First-principles data

At the r²SCAN level, Mg2RhAu4 (I4/mmm) shows a resistivity times mean free path along worst axis of 22.5 ×10⁻¹⁶ Ω m².
According to r²SCAN, ruthenium-99 Mössbauer spectra of O8 P2 Pb1 Ru1 (No. 12) has an isomer shift against Ru metal (Ru) of -0.31 mm/s, a quadrupole coupling (Ru) of -1.49 mm/s, a field gradient Vzz (Ru) of -19.3 ×10²¹ V/m² and a field gradient's asymmetry (Ru) of 0.56.